We ran PBEsol on the band of the O-H stretch of weakly hydrogen-bonded OH bonded to two Al (the lower in wavenumber of 2 such; one mode per cell) at the reacting site after the step O-SiMe3* + Al2Me6 → O-Al2Me5* + SiMe4 (earlier: SiMe3(NMe2) binds at O-H and loses NMe2 as HNMe2) on hydroxylated α-Al2O3(0001) slab bearing 15.3 bridging OH per square nanometer of surface (1.4 nm² cell) (remark: such values missed their lab check in r2SCAN+rVV10; the product may have lower forms) and found that its ν̃_harm is 3637 cm^-1.
We ran r2SCAN+rVV10 on the band of the O-C stretch of CH3 bonded to O (mixed with the bend of OH bonded to Si; the highest in wavenumber of 3 such; one mode per cell) at the reacting site before the step O-H* + O-Hf(OMe)3* → (O)2Hf(OMe)2* + MeOH (earlier: Hf(OMe)4 monomer binds at O-H and loses OMe as MeOH) on a-SiO2 surface at a coverage of 4.1 OH/nm² (1.5 nm² cell) (remark: such values missed their lab check in r2SCAN+rVV10; one small patch, and a learned potential made the glass) and found that its ν̃_harm is 1209 cm^-1 and its harmonic wavenumber ν̃ of the deuterated analogue (D instead of H) is 1198 cm^-1.
We ran rev-vdW-DF2 on the band of the Hf-O stretch of OH bonded to three Hf (one mode per cell) at the reacting site after the step O-H* + HfCl4 → O-HfCl3* + HCl on hydroxylated (001) face of monoclinic-phase HfO2 with bridge-bonded OH at an areal density of 7.6 nm⁻² (1.1 nm² cell) (remark: such values missed their lab check in r2SCAN+rVV10; the product may have lower forms; less sure, as it couples to atoms that were held) and found that its ν̃_harm is 474 cm^-1.
When the band of the bend of SnH bonded to three Si (2 modes per cell) at the reacting site before the step H* + H* → H2(g) (at the two atoms of one dimer (Si-H and Sn-H)) on otherwise pristine 2×1-reconstructed silicon (001) surface (2.4 nm² cell) is calculated with PBEsol, the harmonic band position averaged over modes with intensities as weights is 441 cm^-1.
When a hafnium–nitrogen defect pair (Hf_La–N_O) in hexagonal lanthanum(III) oxide (charge +3, at a 4-fold site of O, C1 symmetry, local vibrational mode: the only one found about its light atoms, mainly a stretch of O-N) is calculated with HSE06 at r2SCAN's lattice (remark: its lab check passed, but had no case like this), the ν_harm is 1138 cm^-1.
When the band of the O-H stretch of weakly hydrogen-bonded OH bonded to two Zn (the higher in wavenumber of 2 such; one mode per cell) at the reacting site before the step O-MoO2Cl* + H2O → O-MoO2(OH)* + HCl (earlier: MoO2Cl2 binds at O-H and loses Cl as HCl) on a-InGaZnO4 surface at a coverage of 6.9 OH/nm² (1.2 nm² cell) is calculated with PBEsol (remark: such values missed their lab check in r2SCAN+rVV10; one small patch, and a learned potential made the glass), the ν̃_harm is 3615 cm^-1.
We ran rev-vdW-DF2 on the band of the symmetric C-H stretch of CH3 bonded to Al (one mode per cell) at the reacting site after the step AlMe3 → AlMe2* + Me* on clean Ru(0001) (1.0 nm² cell) (remark: such values missed their lab check in r2SCAN+rVV10; the product may have lower forms) and found that its ν̃_harm is 2924 cm^-1.
When a beryllium–phosphorus defect pair (Be_In–P_In) in zinc-blende indium(III) phosphide (charge 0, Cs symmetry, local vibrational mode: the highest of 13 found about its light atoms) is calculated with HSE06 at r2SCAN's lattice (remark: further local modes may be missing), the harmonic vibrational frequency (64-site supercell, single k-point) is 487 cm^-1.
When the band of the symmetric C-H stretch of CH3 bonded to Zn (one mode per cell) at the reacting site after the step Zn(CH3)2(g) + H* → ZnCH3* + CH4(g) (at a surface P atom; with one H on each dimer) on H-covered In0.5Ga0.5P(001)-2×2 (1.3 nm² cell) is calculated with rev-vdW-DF2 (remark: the product may have lower forms), the ν̃_harm is 2949 cm^-1.
We ran r2SCAN on an aluminum–carbon defect pair (Al_Ge–C_Ge) in diamond-cubic germanium (at the measured lattice, charge -1, C3v symmetry, local vibrational mode: the 3rd highest of 4, 2-fold degenerate) (remark: less sure, as it changed much with one k-point) and found that its ν_harm is 337 cm^-1.
When the band of the bend of NH bonded to Al and Hf (mixed with the antisymmetric Hf-N stretch of NH2 bonded to Hf; the lower in wavenumber of 2 such; one mode per cell) at the reacting site after the step N-H* + N-Hf(NH2)3* → (N)2Hf(NH2)2* + NH3 (earlier: HfCl4 binds at N-H and loses Cl as HCl, then NH3 replaces the grafted group's Cl with NH2, releasing HCl (three times)) on AlN(10-10), with one NH2 on each top Al and one H on each top N (0.9 nm² cell) is calculated with PBEsol (remark: the product may have lower forms), the ν̃_harm is 551 cm^-1.
When Ag on Cd's site next to Na on Cd's site in zinc-blende CdTe in F-43m (charge 0, Cs symmetry, local vibrational mode: the 4th highest of 4 found about its light atoms, mostly of atoms other than the defect's Na) is calculated with r2SCAN (remark: may lie within the host's longitudinal optical band), the ν_harm is 161 cm^-1.
We ran RPBE at r2SCAN's lattice on nitrogen at an interstitial site (N_i) in beta-silicon carbide (3C polytype, charge -1, C1 symmetry, local vibrational mode: the 2nd highest of 2, mostly of atoms other than the defect's N) (remark: may lie within the host's longitudinal optical band) and found that its ν_harm is 970 cm^-1.
When the band of the C-C stretch of CH3 bonded to C (one mode per cell) at the reacting site before the step Et* + H* → C2H6 (earlier: C2H6 dissociates at a bond to H) on bare Ir(111) (1.0 nm² cell) is calculated with PBEsol (remark: such values missed their lab check in r2SCAN+rVV10), the ν̃_harm is 1023 cm^-1.
When a beryllium–hydrogen defect pair (Be_C–H_i) in diamond (carbon) (charge 0, Cs symmetry, local vibrational mode: the 2nd highest of 3) is calculated with r2SCAN (remark: may depend on the cell's size and k-points), the ν_harm is 2183 cm^-1, the harmonic vibrational frequency of the deuterated defect (H → D) is 1670 cm^-1 and the harmonic frequency with ¹³C replacing one ¹²C atom 1.10 Å from the defect's H is 2176 cm^-1.
When N on O's site next to Si on Zr's site in monoclinic ZrO2 in P21/c (charge -1, at a 4-fold site of O, C1 symmetry, local vibrational mode: the 2nd highest of 3) is calculated with r2SCAN (remark: its lab check passed, but had no case like this; may lie within the host's longitudinal optical band), the ν_harm is 835 cm^-1, the harmonic frequency with the defect's ²⁸Si replaced by ³⁰Si is 831 cm^-1 and the localised-mode wavenumber in the harmonic approximation for ¹⁵N rather than ¹⁴N on the defect's N site is 832 cm^-1.